WC run on YAlN2 in R-3m finished: electron effective mass m* = 0.31 m₀
DFT-PBE run on TaC in P-62m, on the lattice of TaN finished: average distance from each atom to its closest neighbor = 2.133 Å, mean C-site bond distance (CN = 5) = 2.152 Å
DFT-PBEsol run on LiKF2 in P4/mmm finished: formation energy from the elements = -2.7 eV atom⁻¹
DFT (LDA) run on TiVO4 in Pmn21 (remark: doubtful: it includes the strain energy of another functional's geometry) finished: formation energy from the elements = -3.0 eV atom⁻¹
DFT-PBEsol run on Co2Ge in Pnma, +2% biaxial strain in the (010) plane, other dimensions held finished: net magnetic moment μ = 0.4 Bohr magnetons per atom
DFT-PBEsol run on ScIn3B3 in R3m, +4.5% biaxial strain in the (0001) plane, other dimensions held finished: average distance from each atom to its closest neighbor = 2.073 Å, shortest In–neighbor distance in the first coordination shell = 2.323 Å, maximum first-shell bond length around indium = 2.501 Å
GW (G₀W₀@PBE) run on cubic perovskite YAlO3 in Pm-3m, at 20 GPa finished: theoretical energy gap = 4.8 eV
MACE-MPA-0 (machine-learned potential) run on Re4As6S3 in R3m, +1% uniaxial strain along [11-20] finished: strain energy = 0.736 meV atom⁻¹, σ_uniaxial (tensile > 0) = 1.218 GPa
DFT-r2SCAN run on HfOs2 in P63/mmc finished: density ρ = 18.77 g/cm^3, average distance from each atom to its closest neighbor = 2.691 Å, a-axis lattice constant = 5.173 Å, lattice parameter c = 8.533 Å, mean Hf-site bond distance (CN = 16) = 3.073 Å; vs lab value: a = 5.184, c = 8.468 Å (C14)
SevenNet-0+D3(BJ) (machine-learned potential) run on In2Ga6Te3Se5 in P3m1, +1.2% shear strain between [1-100] and [0001] finished: strain energy = 0.074 meV atom⁻¹, tangential stress = 0.072 GPa
HSE03 run on rock-salt CrN in Fm-3m (remark: not the ground state) finished: net magnetic moment μ = 1.5 Bohr magnetons per atom
HSEsol run on InGaSe2, isolated sheet finished: theoretical Eg (direct) = 2.191 eV